Calculated properties

| compound | symmetry | theory | result |
|---|---|---|---|
| C<sub>6</sub>H<sub>2</sub>Cl<sub>3</sub>OTl | C2/c | r²SCAN+rVV10 shifted to the HSE06 gap | refractive index for 589 nm light polarised parallel to the b-axis 1.84; index of refraction at 589 nm almost perpendicular to the ab-plane 2.10; n (λ = 589 nm, E at 9° to a) 2.21 |
| Cs3KCo2Br8 | P-3m1 | r²SCAN+U+rVV10 shifted to the HSE06 gap | refractive index perpendicular to the c axis at 589 nm 1.70; refractive index at 589 nm for light polarized along c 1.74 |
| HgAsP | R3m | r²SCAN+rVV10 shifted to the HSE06 gap | refractive index perpendicular to the c axis at 589 nm 4.66; refractive index at 589 nm for light polarized along c 4.56 |
| Cs<sub>2</sub>RhBr<sub>4</sub>F<sub>2</sub> | I4/mmm | r²SCAN+rVV10 shifted to the HSE06 gap | refractive index perpendicular to the c axis at 589 nm 2.24; refractive index at 589 nm for light polarized along c 1.81 |
| BiVSbO<sub>6</sub> | C2/c | r²SCAN+U shifted to the HSE06 gap | principal refractive index at 589 nm (axis inclined 40° to c) 2.28; refractive index for 589 nm light polarised parallel to the b-axis 2.38; n (λ = 589 nm, E at 41° to a) 2.41 |
| EuSi<sub>6</sub>ON<sub>8</sub> | Imm2 | r²SCAN shifted to the HSE06 gap | n (E ∥ a, λ = 589 nm) 1.92; refractive index for 589 nm light polarised parallel to the b-axis 1.90; refractive index at 589 nm for light polarized along c 1.91 |
| Mg<sub>2</sub>InSbN<sub>4</sub> | Pmn2<sub>1</sub> | r²SCAN shifted to the HSE06 gap | n (E ∥ a, λ = 589 nm) 2.46; refractive index for 589 nm light polarised parallel to the b-axis 2.41; refractive index at 589 nm for light polarized along c 2.48 |
| FrMgP | P4/nmm | r²SCAN+rVV10 shifted to the HSE06 gap | refractive index perpendicular to the c axis at 589 nm 3.02; refractive index at 589 nm for light polarized along c 2.90 |
| neodymium manganite (NdMnO<sub>3</sub>) | Pnma | r²SCAN+U shifted to the HSE06 gap | n (E ∥ a, λ = 589 nm) 2.53; refractive index for 589 nm light polarised parallel to the b-axis 2.39; refractive index at 589 nm for light polarized along c 2.63 |
| Ba2TiSe5 | P21/c | r²SCAN+rVV10 shifted to the HSE06 gap | index of refraction at 589 nm for light polarized perpendicular to the ab-plane 2.80; refractive index for 589 nm light polarised parallel to the b-axis 3.36; n (E ∥ a, λ = 589 nm) 3.39 |
| Cs<sub>3</sub>TlNp<sub>2</sub>O<sub>9</sub> | P-3m1 | r²SCAN shifted to the HSE06 gap with spin–orbit coupling | refractive index perpendicular to the c axis at 589 nm 2.41; refractive index at 589 nm for light polarized along c 2.49 |
| CsSnIBr<sub>2</sub> perovskite | P4/mmm | r²SCAN+rVV10 shifted to the HSE06 gap | refractive index perpendicular to the c axis at 589 nm 2.71; refractive index at 589 nm for light polarized along c 2.85 |